Computed values

With HSE, we obtain for ZnBeTe2 in Pna21 a computed energy band gap of 2.74 eV.
With r²SCAN, we obtain for Be2GaN in P63/mmc a computed energy band gap of 0.00 eV.
Calculations on Al2VS4 in R-3m with HSE yield a computed energy band gap of 1.83 eV.
Calculations on chalcopyrite CuGaS2 with r2SCAN+rVV10 yield a computed energy band gap of 1.26 eV. Experiment gives CuGaS2 (I-42d) a band gap of 2.43 eV.
Calculations on BaIn4Se7 in Pc with HSE yield a computed energy band gap of 2.09 eV.
With G0W0 with spin-orbit coupling, we obtain for LaAuO2 in R-3m a computed energy band gap of 3.77 eV.
With HSE06 with spin-orbit coupling, we obtain for SiTe in P213 a computed energy band gap of 0.43 eV. When SiTe (amorphous) is measured, the optical gap is 1.24 eV (mobility edge to mobility edge transition, pump-probe reflectivity).
Calculations on Sn2Sb2Se5 in P-3m1 with HSE yield a computed energy band gap of 0.52 eV.